A C atom (in C12H9Co2O6; bonded to 2 C and 2 Co) of reacted dicobalt hexacarbonyl tert-butylacetylene (split into C12H9Co2O6 (on N and Si) and H (on N)) on β-Si3N4 (0001) surface without adsorbates (coverage 0.67 × 10¹⁴ cm⁻²) was studied in r2SCAN on r2SCAN+rVV10 geometries (remark: the surface is metastable, as it has a lower form; other products may be lower), where its ground-state partial charge on C from Bader analysis equals -0.30 e, its atoms-in-molecules (AIM) charge on C with the core vacancy present and its charge counted equals -1.18 e and its Bader electrons gained by the adsorbate upon core-hole creation (overestimates the charge transfer) equals 0.26.